Calculated properties

According to r2SCAN, MnPd3Ga2 (space group P4/mmm) has a net magnetization of 0.74 μ_B/atom.

At the HSE12s level, Zr3CrO (space group Cmcm) shows a DOS within ~0.4 eV of E_F of 0.560 states/eV per atom.

At the PBEsol level, H substituting for O (site 2 of 2) in YBiV2O8 (space group I-4m2) (12.5% H) (remark: doubtful: differences from other cells or methods may come from unequal k-meshes, smearings or other settings) shows a maximum local spin moment of 0.598 Bohr magnetons.

At the rVV10 level, a neutral missing S atom (next to 3 Ti) in HfTiS4 (space group P2_1/m) (36-atom supercell) (remark: doubtful: the moment doesn't fit the electron count, so bands are partly filled on this k-mesh) shows a net spin magnetic moment per cell of 1.888 Bohr magnetons and a maximum local spin moment of 0.440 Bohr magnetons.

At the rVV10 level, Bi replacing vanadium (next to 6 S) in MoVS3Se (space group P3m1) (substitution level 1/6) shows an a-axis lattice constant of 3.313 Å, a c lattice constant of 24.81 Å, a ⟨d⟩ from the doped site to its 6 NNs of 2.758 Å and an atomic volume change ΔΩ/Ω_0 of 3.782 %.

At the PBEsol level, a (11-20)-oriented surface of Sc2BiTe (space group R-3m) (6.2-Å-thick slab) shows a DOS within ~0.2 eV of E_F of 0.597 states/eV per atom.

According to LDA, the (100) surface of Ag4Al7 (space group C2/m) (9.1 Å film) has a DOS within ~0.2 eV of E_F of 0.315 states/eV per atom.

According to PBEsol, an ultrathin sheet of Bi3InSb2Te9 (remark: doubtful) has an electron affinity χ of 4.55 eV.